Calculated properties

Q: What does GGA-PBEsol give for γ-Ni (-2.25% strain along the [110] axis, no transverse cell relaxation)?
A: The mean density of states in a window of roughly ±0.2 eV centred on EF is 1.581 states/eV per atom, the mean Fermi speed is 2.980 10⁵ m/s, the spin polarisation in the vicinity of the Fermi level is -78.92 %, the largest atomic spin magnetic moment is 0.685 Bohr magnetons, the energy relative to the unstrained structure is 7.237 meV atom⁻¹ and the tension-positive uniaxial stress is -10.19 GPa.
Experimentally, unstrained Ni (fcc, Fm-3m) has an ordered moment of 0.6 μB (for Ni, 0 K, neutron diffraction).

Task: estimate the GGA-PBE result for rhombohedral Zn₂SeTe (No. 160).
Answer: mass density 5.284 g/cm³, average distance from each atom to its closest neighbor 2.533 Å, unit cell dimension a 4.218 Å, lattice parameter c 20.64 Å and ⟨d⟩ from the Zn site to its 4 NNs 2.584 Å